DFT (PBE) gives In$_{2}$HfZrSi$_{2}$ (P-3m1, trigonal) (at 2 GPa) a volume of 19.1 Å³/atom. DFT (PBEsol) predicts that InGaSe$_{2}$ (P4/mmm, tetragonal) has an elastic constant C33 of 101.5 GPa, an elastic constant C44 of 17.43 GPa, a Poisson's ratio (Hill average) of 0.349, a longitudinal speed of sound in a polycrystal of 3.744 km/s, a transverse speed of sound in a polycrystal of 1.801 km/s and an elastic Debye temperature of 213.5 K.